Relaxed structures from a DFT study of Cl substituting for Ti at the coincidence interface of C54 TiSi2(001) with N-terminated TiN(111)

They can include metastable forms and reference structures, such as a clean host or a free molecule. Learned potentials proposed many of the starting structures, and made any amorphous part.

A periodic cell (ClN76Si80Ti96), relaxed in r2SCAN with the first 59 atoms held:
253
Lattice="11.873 4.1324 0 2.3153 12.3972 0 0.3063 0.0938 21.0042" pbc="T T T"
Ti 1.578 0.713 17.341
Ti 7.681 5.336 17.333
Ti 9.275 7.725 17.336
Ti 6.421 7.929 17.324
Ti 3.5 8.15 17.324
Ti 5.175 10.5 17.3
Ti 6.746 12.921 17.267
Ti 6.043 2.951 17.36
Ti 3.167 3.127 17.389
Ti 10.599 5.1 17.385
Ti 4.798 5.538 17.368
Ti 1.856 5.755 17.435
Ti 12.162 7.48 17.368
Ti 10.864 10.109 17.398
Ti 7.993 10.312 17.367
Ti 2.295 10.737 17.427
Ti 12.488 12.507 17.434
Ti 9.603 12.75 17.401
Ti 11.27 15.127 17.386
N 4.554 2.164 18.408
N 10.671 6.753 18.432
N 7.794 7.007 18.414
N 2.052 7.411 18.446
N 1.678 2.338 18.463
N 6.182 4.607 18.523
N 6.521 9.55 18.486
N 5.36 12.186 18.52
N 9.073 4.479 18.644
N 9.327 9.389 18.632
N 3.772 9.729 18.599
N 10.901 11.841 18.568
N 8.017 12.063 18.587
N 9.78 14.42 18.577
N 14.333 16.489 18.624
N 12.162 9.112 18.674
N 12.675 14.261 18.685
N 3.288 4.793 19.037
N 4.884 7.175 19.005
Ti 4.228 11.303 19.947
Si 6.691 12.444 19.869
Si 4.202 8.616 19.964
Ti 9.151 11.1 19.983
Si 9.044 5.598 20.117
Ti 6.818 7.095 20.14
Ti 11.35 15.359 20.13
Si 1.913 1.937 20.195
Ti 4.386 2.995 20.168
Si 6.701 4.378 20.225
Si 4.327 5.831 20.167
Ti 11.506 7.205 20.189
Si 9.211 8.439 20.199
Si 6.61 9.917 20.213
Si 9.079 14.273 20.209
Si 11.72 4.642 20.271
Ti 1.909 7.104 20.342
Si 11.635 9.757 20.302
Si 11.436 12.152 20.262
Si 13.279 13.705 20.264
Si 2.072 4.324 20.4
Ti 2.797 9.03 1.193
Ti 7.589 9.027 1.244
Si 7.564 11.764 1.195
Ti 5.242 13.209 1.163
Ti 9.941 13.151 1.249
Si 7.563 3.503 1.348
Ti 9.983 4.909 1.278
Ti 5.233 4.957 1.282
Si 7.691 6.317 1.343
Si 5.198 7.671 1.289
Si 9.984 10.399 1.346
Si 5.21 10.535 1.266
Si 2.765 11.749 1.273
Si 12.354 14.634 1.342
Si 0.556 2.224 1.413
Si 5.261 2.204 1.354
Si 2.892 3.564 1.399
Si 2.926 6.289 1.371
Si 9.952 7.622 1.382
Ti 12.402 9.053 1.459
Si 12.284 11.722 1.521
Si 2.926 2.133 3.403
Si 5.279 3.511 3.421
Si 5.327 6.329 3.428
Si 7.66 7.622 3.426
Si 2.855 7.667 3.436
Ti 5.26 9.064 3.376
Si 2.925 10.436 3.402
Si 7.674 10.446 3.364
Si 5.195 11.81 3.381
Ti 7.633 13.139 3.375
Si 10.051 14.534 3.425
Ti 0.548 0.759 3.459
Si 9.983 3.53 3.481
Ti 2.923 4.915 3.542
Ti 7.649 4.893 3.48
Si 10.075 6.305 3.464
Si 12.396 7.619 3.53
Ti 10.057 9.021 3.495
Si 10.014 11.736 3.481
Ti 12.396 13.191 3.523
Si 12.468 10.442 3.6
Si 4.067 1.48 5.448
Ti 6.523 2.8 5.528
Si 11.122 5.395 5.54
Si 6.482 8.312 5.461
Si 4.047 9.717 5.508
Si 8.78 9.72 5.52
Ti 6.46 11.151 5.514
Si 4.152 3.966 5.59
Si 8.844 4.19 5.626
Si 6.372 5.487 5.609
Ti 8.854 6.904 5.642
Ti 4.119 6.996 5.568
Si 1.855 8.369 5.636
Si 11.333 8.407 5.612
Si 8.785 12.496 5.56
Si 4.194 12.552 5.575
Ti 13.548 15.158 5.58
Ti 1.687 2.788 5.652
Si 1.772 5.556 5.728
Si 11.129 13.78 5.673
Ti 11.231 10.998 5.776
Si 10.835 6.859 7.492
Si 6.491 9.581 7.468
Si 8.55 8.408 7.598
Ti 3.987 11.168 7.637
Si 8.937 13.788 7.625
Si 11.148 4.027 7.69
Ti 6.398 6.987 7.68
Ti 8.798 10.988 7.692
Si 12.988 11.306 7.743
Si 6.637 4.224 7.76
Si 4.347 8.613 7.752
Ti 11.164 15.176 7.806
Si 1.8 3.968 7.916
Si 4.237 4.266 7.91
Si 8.677 5.448 7.883
Si 10.976 12.503 7.851
Si 13.479 13.913 7.882
Si 3.457 6.464 7.981
Si 11.295 9.519 8.022
Si 6.357 11.851 8.024
Si 1.145 1.514 8.096
Cl 4.245 1.706 8.532
Si 9.521 9.371 9.534
Si 8.063 7.005 9.562
Si 3.358 9.723 9.578
Si 5.697 8.231 9.84
Ti 10.5 5.148 9.896
Ti 1.806 5.814 9.916
Ti 12.072 7.562 9.919
Si 7.423 10.839 9.854
Ti 4.958 5.514 10.037
Si 3.888 12.242 9.953
Ti 12.488 12.64 9.998
Ti 9.612 12.783 9.996
Ti 3.145 3.105 10.079
Si 11.203 15.18 10.285
N 6.538 9.563 10.801
N 12.003 4.196 11.03
N 3.299 4.869 11.058
N 10.674 6.758 11.115
N 4.966 7.259 11.127
N 1.95 7.457 11.116
N 10.97 11.868 11.13
N 8.072 11.962 11.085
N 1.645 2.514 11.184
N 9.087 4.321 11.19
N 6.16 4.65 11.24
N 12.287 9.171 11.168
N 9.405 9.393 11.245
N 5.113 12.231 11.201
N 12.515 14.242 11.205
N 9.796 14.438 11.165
N 4.47 2.272 11.286
N 7.827 7.005 11.256
N 3.581 9.81 11.291
Ti 9.235 6.039 12.326
Ti 3.339 6.535 12.291
Ti 10.815 8.425 12.338
Ti 12.298 10.847 12.322
Ti 6.559 11.337 12.344
Ti 8.145 13.732 12.276
Ti 2.999 1.485 12.355
Ti 7.467 3.714 12.378
Ti 4.65 3.925 12.39
Ti 1.827 4.158 12.416
Ti 12.101 5.861 12.356
Ti 6.327 6.286 12.421
Ti 7.911 8.68 12.369
Ti 4.968 8.883 12.414
Ti 2.077 9.068 12.373
Ti 9.529 11.078 12.365
Ti 12.795 15.815 12.432
Ti 3.689 11.473 12.45
Ti 11.086 13.452 12.504
N 6.038 2.951 13.62
N 10.573 5.114 13.619
N 7.689 5.333 13.627
N 4.76 5.577 13.629
N 1.889 5.801 13.632
N 12.169 7.524 13.626
N 9.284 7.721 13.607
N 6.394 7.954 13.609
N 3.494 8.156 13.621
N 10.875 10.109 13.64
N 7.992 10.34 13.58
N 5.12 10.548 13.614
N 9.587 12.735 13.628
N 6.723 12.955 13.595
N 1.534 0.772 13.659
N 3.15 3.18 13.658
N 2.232 10.738 13.672
N 12.487 12.489 13.658
N 11.253 15.129 13.662
Ti 4.546 2.234 14.836
Ti 7.758 6.989 14.845
Ti 6.501 9.594 14.848
Ti 8.13 11.979 14.824
Ti 5.23 12.208 14.835
Ti 1.65 2.452 14.897
Ti 11.914 4.168 14.918
Ti 9.048 4.383 14.865
Ti 6.16 4.605 14.912
Ti 3.291 4.848 14.926
Ti 10.654 6.774 14.872
Ti 4.902 7.215 14.857
Ti 2.013 7.413 14.914
Ti 12.272 9.178 14.888
Ti 9.383 9.406 14.858
Ti 3.62 9.837 14.878
Ti 11.005 11.779 14.936
Ti 12.636 14.164 14.911
Ti 9.756 14.396 14.881
N 3.052 1.497 16.083
N 7.563 3.655 16.12
N 4.658 3.884 16.131
N 1.788 4.109 16.141
N 12.055 5.827 16.119
N 9.178 6.049 16.118
N 6.265 6.258 16.117
N 10.775 8.463 16.111
N 7.884 8.66 16.083
N 5.016 8.856 16.083
N 9.49 11.064 16.146
N 6.635 11.259 16.05
N 3.759 11.467 16.13
N 8.249 13.675 16.08
N 3.394 6.48 16.153
N 2.127 9.083 16.157
N 12.387 10.834 16.17
N 11.119 13.455 16.157
N 12.759 15.825 16.155

A periodic cell (N76Si80Ti97), relaxed in r2SCAN with the first 59 atoms held:
253
Lattice="11.873 4.1324 0 2.3153 12.3972 0 0.3063 0.0938 21.0042" pbc="T T T"
Ti 1.578 0.713 17.341
Ti 7.681 5.336 17.333
Ti 9.275 7.725 17.336
Ti 6.421 7.929 17.324
Ti 3.5 8.15 17.324
Ti 5.175 10.5 17.3
Ti 6.746 12.921 17.267
Ti 6.043 2.951 17.36
Ti 3.167 3.127 17.389
Ti 10.599 5.1 17.385
Ti 4.798 5.538 17.368
Ti 1.856 5.755 17.435
Ti 12.162 7.48 17.368
Ti 10.864 10.109 17.398
Ti 7.993 10.312 17.367
Ti 2.295 10.737 17.427
Ti 12.488 12.507 17.434
Ti 9.603 12.75 17.401
Ti 11.27 15.127 17.386
N 4.554 2.164 18.408
N 10.671 6.753 18.432
N 7.794 7.007 18.414
N 2.052 7.411 18.446
N 1.678 2.338 18.463
N 6.182 4.607 18.523
N 6.521 9.55 18.486
N 5.36 12.186 18.52
N 9.073 4.479 18.644
N 9.327 9.389 18.632
N 3.772 9.729 18.599
N 10.901 11.841 18.568
N 8.017 12.063 18.587
N 9.78 14.42 18.577
N 14.333 16.489 18.624
N 12.162 9.112 18.674
N 12.675 14.261 18.685
N 3.288 4.793 19.037
N 4.884 7.175 19.005
Ti 4.228 11.303 19.947
Si 6.691 12.444 19.869
Si 4.202 8.616 19.964
Ti 9.151 11.1 19.983
Si 9.044 5.598 20.117
Ti 6.818 7.095 20.14
Ti 11.35 15.359 20.13
Si 1.913 1.937 20.195
Ti 4.386 2.995 20.168
Si 6.701 4.378 20.225
Si 4.327 5.831 20.167
Ti 11.506 7.205 20.189
Si 9.211 8.439 20.199
Si 6.61 9.917 20.213
Si 9.079 14.273 20.209
Si 11.72 4.642 20.271
Ti 1.909 7.104 20.342
Si 11.635 9.757 20.302
Si 11.436 12.152 20.262
Si 13.279 13.705 20.264
Si 2.072 4.324 20.4
Ti 2.787 9.029 1.197
Ti 7.584 9.024 1.237
Si 7.559 11.78 1.184
Ti 5.236 13.222 1.165
Ti 9.978 4.914 1.287
Ti 5.227 4.956 1.306
Si 5.19 7.671 1.305
Si 9.977 10.407 1.348
Si 5.195 10.527 1.258
Si 2.75 11.741 1.268
Ti 9.933 13.167 1.273
Si 0.553 2.24 1.413
Si 5.272 2.23 1.391
Si 7.552 3.515 1.375
Si 2.884 3.564 1.396
Si 2.922 6.297 1.372
Si 7.686 6.325 1.363
Si 9.944 7.624 1.385
Si 12.337 14.634 1.353
Ti 12.394 9.057 1.467
Si 12.276 11.731 1.524
Si 7.687 10.452 3.313
Si 5.154 11.823 3.334
Ti 0.508 0.763 3.435
Si 2.912 2.162 3.424
Ti 5.242 9.072 3.395
Si 2.886 10.43 3.415
Ti 7.592 13.148 3.409
Si 5.203 3.515 3.517
Si 9.932 3.53 3.494
Ti 2.895 4.917 3.528
Ti 7.622 4.918 3.514
Si 5.306 6.341 3.471
Si 10.051 6.313 3.474
Si 7.624 7.64 3.452
Si 2.82 7.662 3.45
Ti 10.048 9.029 3.505
Si 9.982 11.76 3.494
Ti 12.342 13.2 3.532
Si 9.971 14.581 3.507
Si 12.37 7.621 3.554
Si 12.442 10.453 3.604
Ti 6.428 11.098 5.383
Si 4.02 1.459 5.501
Si 6.482 8.374 5.527
Si 4.006 9.714 5.53
Si 8.772 9.78 5.502
Si 4.079 12.475 5.499
Si 8.819 4.211 5.646
Si 11.13 5.404 5.551
Ti 8.854 6.948 5.647
Ti 4.09 7.024 5.622
Si 1.817 8.432 5.626
Si 8.78 12.547 5.616
Ti 13.525 15.195 5.608
Ti 1.677 2.768 5.684
Ti 6.388 2.851 5.745
Si 4.08 4.198 5.721
Si 1.744 5.527 5.702
Si 6.352 5.524 5.664
Si 11.279 8.432 5.661
Si 11.097 13.824 5.688
Ti 11.197 11.048 5.775
Si 6.417 12.354 7.433
Si 11.11 6.797 7.492
Si 8.398 8.529 7.521
Si 6.357 9.831 7.553
Ti 4.037 11.179 7.626
Si 11.233 4.11 7.733
Ti 6.407 7.01 7.711
Ti 8.729 11.033 7.73
Si 13.095 11.373 7.693
Si 3.562 6.02 7.841
Si 10.943 12.544 7.848
Ti 11.136 15.225 7.812
Si 1.893 3.975 7.888
Si 6.693 4.446 7.945
Si 8.786 5.536 7.859
Si 4.359 8.558 7.852
Si 8.678 13.761 7.851
Si 13.432 13.996 7.89
Si 4.725 3.201 8.016
Si 11.334 9.639 8.041
Si 2.281 1.449 8.063
Si 9.556 9.231 9.523
Si 3.299 9.742 9.549
Si 8.159 7.072 9.561
Si 7.462 10.662 9.837
Ti 6.692 13.108 9.8
Ti 10.465 5.13 9.936
Ti 1.862 5.807 9.862
Ti 12.065 7.614 9.936
Si 5.774 8.133 9.857
Si 3.803 12.272 9.883
Ti 3.093 3.124 10.016
Ti 4.996 5.448 10.006
Ti 12.521 12.623 9.981
Ti 9.661 12.789 10.021
Si 11.213 15.172 10.286
N 6.535 9.5 10.82
N 11.995 4.21 11.013
N 3.327 4.864 11.036
N 10.681 6.763 11.118
N 4.985 7.207 11.116
N 1.98 7.443 11.107
N 12.296 9.182 11.14
N 8.067 11.95 11.054
N 5.152 12.256 11.07
N 4.5 2.215 11.153
N 1.616 2.512 11.161
N 9.09 4.316 11.195
N 6.185 4.62 11.242
N 9.4 9.402 11.246
N 11.007 11.851 11.155
N 12.532 14.236 11.202
N 9.83 14.429 11.195
N 7.839 6.996 11.255
N 3.606 9.798 11.252
Ti 4.655 3.873 12.346
Ti 9.244 6.043 12.338
Ti 3.358 6.517 12.269
Ti 10.819 8.426 12.339
Ti 12.323 10.835 12.311
Ti 9.529 11.085 12.346
Ti 6.568 11.322 12.342
Ti 8.183 13.698 12.278
Ti 2.98 1.515 12.352
Ti 7.487 3.7 12.394
Ti 1.843 4.16 12.38
Ti 12.105 5.867 12.353
Ti 6.339 6.257 12.417
Ti 7.927 8.661 12.387
Ti 4.983 8.866 12.391
Ti 2.106 9.068 12.358
Ti 3.729 11.489 12.404
Ti 12.815 15.809 12.433
Ti 11.118 13.447 12.512
N 1.545 0.765 13.644
N 6.041 2.938 13.615
N 3.16 3.171 13.635
N 10.583 5.11 13.621
N 7.696 5.322 13.633
N 4.771 5.552 13.607
N 1.898 5.793 13.623
N 12.178 7.527 13.622
N 9.294 7.72 13.614
N 6.399 7.941 13.603
N 3.507 8.144 13.605
N 10.88 10.118 13.632
N 7.998 10.34 13.577
N 5.129 10.54 13.593
N 9.598 12.734 13.631
N 6.726 12.951 13.581
N 2.264 10.737 13.65
N 12.507 12.486 13.654
N 11.272 15.122 13.667
Ti 4.553 2.227 14.836
Ti 7.762 6.981 14.844
Ti 4.908 7.207 14.85
Ti 6.503 9.587 14.846
Ti 8.133 11.974 14.825
Ti 5.237 12.2 14.829
Ti 1.658 2.444 14.881
Ti 11.931 4.165 14.903
Ti 9.057 4.38 14.869
Ti 6.162 4.599 14.917
Ti 3.296 4.835 14.903
Ti 10.656 6.773 14.878
Ti 2.022 7.41 14.906
Ti 12.28 9.173 14.892
Ti 9.387 9.402 14.862
Ti 3.635 9.832 14.861
Ti 11.013 11.779 14.937
Ti 12.652 14.166 14.911
Ti 9.765 14.394 14.884
N 6.637 11.256 16.048
N 3.055 1.493 16.076
N 7.566 3.652 16.122
N 4.659 3.88 16.128
N 1.792 4.104 16.136
N 12.06 5.824 16.116
N 9.182 6.047 16.121
N 6.266 6.255 16.115
N 3.398 6.472 16.147
N 10.779 8.463 16.11
N 7.886 8.658 16.081
N 5.017 8.85 16.078
N 9.494 11.063 16.146
N 3.764 11.464 16.124
N 8.253 13.673 16.079
N 2.136 9.081 16.152
N 12.392 10.833 16.168
N 11.129 13.455 16.155
N 12.77 15.826 16.152

A periodic cell (ClN76Si80Ti96), relaxed in r2SCAN with the first 59 atoms held:
253
Lattice="11.873 4.1324 0 2.3153 12.3972 0 0.3063 0.0938 21.0042" pbc="T T T"
Ti 1.578 0.713 17.341
Ti 7.681 5.336 17.333
Ti 9.275 7.725 17.336
Ti 6.421 7.929 17.324
Ti 3.5 8.15 17.324
Ti 5.175 10.5 17.3
Ti 6.746 12.921 17.267
Ti 6.043 2.951 17.36
Ti 3.167 3.127 17.389
Ti 10.599 5.1 17.385
Ti 4.798 5.538 17.368
Ti 1.856 5.755 17.435
Ti 12.162 7.48 17.368
Ti 10.864 10.109 17.398
Ti 7.993 10.312 17.367
Ti 2.295 10.737 17.427
Ti 12.488 12.507 17.434
Ti 9.603 12.75 17.401
Ti 11.27 15.127 17.386
N 4.554 2.164 18.408
N 10.671 6.753 18.432
N 7.794 7.007 18.414
N 2.052 7.411 18.446
N 1.678 2.338 18.463
N 6.182 4.607 18.523
N 6.521 9.55 18.486
N 5.36 12.186 18.52
N 9.073 4.479 18.644
N 9.327 9.389 18.632
N 3.772 9.729 18.599
N 10.901 11.841 18.568
N 8.017 12.063 18.587
N 9.78 14.42 18.577
N 14.333 16.489 18.624
N 12.162 9.112 18.674
N 12.675 14.261 18.685
N 3.288 4.793 19.037
N 4.884 7.175 19.005
Ti 4.228 11.303 19.947
Si 6.691 12.444 19.869
Si 4.202 8.616 19.964
Ti 9.151 11.1 19.983
Si 9.044 5.598 20.117
Ti 6.818 7.095 20.14
Ti 11.35 15.359 20.13
Si 1.913 1.937 20.195
Ti 4.386 2.995 20.168
Si 6.701 4.378 20.225
Si 4.327 5.831 20.167
Ti 11.506 7.205 20.189
Si 9.211 8.439 20.199
Si 6.61 9.917 20.213
Si 9.079 14.273 20.209
Si 11.72 4.642 20.271
Ti 1.909 7.104 20.342
Si 11.635 9.757 20.302
Si 11.436 12.152 20.262
Si 13.279 13.705 20.264
Si 2.072 4.324 20.4
Ti 2.788 9.069 1.199
Ti 7.587 9.067 1.248
Si 7.552 11.824 1.228
Ti 5.238 13.254 1.178
Ti 9.974 4.944 1.276
Ti 5.226 4.99 1.311
Si 7.676 6.359 1.349
Si 5.193 7.712 1.299
Si 9.971 10.447 1.337
Si 5.209 10.576 1.267
Si 2.75 11.775 1.272
Ti 9.932 13.201 1.278
Si 12.339 14.67 1.337
Si 5.267 2.247 1.41
Si 0.553 2.263 1.414
Si 7.548 3.533 1.368
Si 2.885 3.599 1.402
Si 2.924 6.335 1.364
Si 9.938 7.652 1.373
Ti 12.387 9.09 1.462
Si 12.28 11.773 1.51
Si 2.868 2.216 3.438
Si 2.785 7.718 3.447
Si 7.569 7.672 3.43
Ti 5.204 9.124 3.393
Si 2.873 10.491 3.414
Si 7.634 10.495 3.365
Si 5.131 11.867 3.374
Ti 0.48 0.802 3.457
Si 5.174 3.579 3.518
Si 9.898 3.57 3.464
Ti 2.84 4.992 3.516
Ti 7.58 4.953 3.49
Si 9.993 6.344 3.462
Si 5.236 6.387 3.474
Si 12.298 7.672 3.548
Ti 9.985 9.074 3.469
Si 9.964 11.801 3.49
Ti 7.551 13.207 3.49
Ti 12.283 13.268 3.513
Si 9.932 14.618 3.502
Si 12.392 10.514 3.582
Si 11.076 5.5 5.542
Si 6.436 8.446 5.504
Si 1.802 8.626 5.536
Si 4.004 9.825 5.54
Si 8.742 9.752 5.531
Ti 6.4 11.198 5.485
Si 3.926 1.502 5.579
Si 3.934 4.179 5.63
Si 8.814 4.198 5.602
Si 6.41 5.672 5.595
Ti 8.78 6.973 5.644
Ti 4.019 7.119 5.642
Si 11.211 8.566 5.608
Si 8.815 12.493 5.605
Si 4.089 12.591 5.564
Ti 13.527 15.295 5.594
Ti 6.308 2.845 5.734
Ti 1.615 2.87 5.666
Si 1.588 5.524 5.668
Si 11.084 14.005 5.739
Ti 11.189 11.141 5.752
Si 11.06 7.065 7.405
Si 1.515 7.312 7.448
Si 6.381 9.789 7.515
Si 5.448 4.597 7.569
Si 11.102 4.176 7.697
Ti 6.291 7.092 7.68
Si 8.435 8.46 7.662
Ti 8.786 10.963 7.712
Ti 3.992 11.252 7.672
Si 4.324 2.304 7.833
Si 8.973 5.668 7.815
Si 4.301 8.672 7.846
Si 11.048 12.722 7.81
Si 8.684 13.487 7.837
Si 1.952 4.035 7.878
Si 3.584 6.095 7.896
Si 6.409 12.208 7.959
Si 13.269 14.162 7.956
Si 1.255 1.521 8.159
Si 11.4 10.304 8.353
Cl 7.898 3.492 8.494
Si 7.928 6.895 9.519
Si 9.648 9.255 9.519
Si 3.223 9.768 9.576
Ti 1.863 5.804 9.847
Si 7.422 10.845 9.827
Ti 5.99 2.897 9.92
Ti 12.096 7.609 9.883
Si 5.709 8.242 9.854
Ti 12.576 12.551 9.911
Ti 3.142 3.075 9.998
Ti 10.638 5.119 9.986
Ti 4.912 5.568 9.999
Si 3.959 12.238 9.978
Ti 9.699 12.564 10.004
Si 11.45 15.009 10.226
N 6.547 9.556 10.778
N 3.326 4.83 11.036
N 9.872 14.389 11.011
N 4.566 2.206 11.129
N 9.193 4.219 11.072
N 6.206 4.56 11.107
N 10.729 6.739 11.107
N 4.99 7.254 11.13
N 2.003 7.415 11.125
N 8.105 11.895 11.106
N 2.51 12.442 11.063
N 1.688 2.486 11.189
N 7.859 6.947 11.221
N 12.329 9.151 11.164
N 9.409 9.357 11.23
N 11.038 11.803 11.201
N 5.173 12.198 11.215
N 3.612 9.794 11.277
N 12.588 14.154 11.278
Ti 3.093 1.492 12.317
Ti 7.551 3.661 12.32
Ti 9.264 6.011 12.321
Ti 3.37 6.497 12.286
Ti 10.838 8.392 12.325
Ti 7.932 8.627 12.348
Ti 12.345 10.802 12.327
Ti 6.595 11.3 12.35
Ti 8.225 13.649 12.309
Ti 4.679 3.905 12.392
Ti 1.866 4.135 12.377
Ti 12.159 5.857 12.369
Ti 6.339 6.2 12.373
Ti 4.986 8.862 12.412
Ti 2.11 9.026 12.361
Ti 9.548 11.009 12.385
Ti 3.731 11.462 12.462
Ti 11.108 13.411 12.495
Ti 12.837 15.802 12.466
N 1.579 0.759 13.649
N 6.074 2.924 13.591
N 3.186 3.153 13.632
N 10.605 5.095 13.612
N 7.717 5.292 13.598
N 4.793 5.545 13.611
N 1.918 5.772 13.632
N 12.201 7.513 13.621
N 9.303 7.691 13.589
N 6.417 7.911 13.588
N 3.52 8.128 13.618
N 10.904 10.082 13.643
N 8.008 10.3 13.58
N 5.145 10.52 13.618
N 9.607 12.703 13.631
N 6.752 12.934 13.593
N 2.265 10.709 13.677
N 12.508 12.469 13.66
N 11.276 15.107 13.65
Ti 4.57 2.22 14.84
Ti 7.778 6.963 14.83
Ti 4.927 7.18 14.843
Ti 8.147 11.96 14.827
Ti 5.25 12.185 14.838
Ti 1.681 2.434 14.881
Ti 11.928 4.153 14.922
Ti 9.075 4.365 14.869
Ti 6.191 4.582 14.891
Ti 3.318 4.823 14.903
Ti 10.67 6.747 14.864
Ti 2.033 7.398 14.921
Ti 12.287 9.161 14.889
Ti 9.398 9.378 14.851
Ti 6.524 9.576 14.85
Ti 3.642 9.816 14.88
Ti 11.013 11.772 14.932
Ti 12.656 14.155 14.917
Ti 9.769 14.388 14.877
N 3.066 1.49 16.078
N 7.576 3.645 16.12
N 4.675 3.876 16.121
N 1.802 4.1 16.137
N 12.07 5.821 16.117
N 9.186 6.04 16.116
N 6.278 6.243 16.109
N 3.405 6.468 16.149
N 10.786 8.45 16.108
N 7.894 8.641 16.078
N 5.028 8.838 16.078
N 9.499 11.048 16.144
N 6.646 11.245 16.051
N 3.771 11.46 16.128
N 8.262 13.666 16.078
N 2.135 9.074 16.158
N 12.393 10.827 16.167
N 11.127 13.449 16.156
N 12.771 15.818 16.157
